amorphous InGaZnO4 of low density (5.53 g/cm³), Ga atom (neighbours O at 1.84, 1.86, 1.90 and 1.92 Å; nearest metal In at 3.04 Å; 5.0 Å from the defect) at an O vacancy (charge +1; the missing O was bonded to 1 In, 1 Ga and 1 Zn; nearest metals In at 2.3 Å, Zn at 2.3 Å, Ga at 2.6 Å, Zn at 3.2 Å and Zn at 3.4 Å)
functional: LAK on r²SCAN geometries
remark: a learned potential made the glass; it may ionize in a larger cell
s-like net spin within the atom's PAW radius: 0.003 electrons
spin-up minus spin-down p occupancy of the atom's PAW sphere: 0.002 electrons
d-orbital spin population in the atom's PAW sphere: 0.000 electrons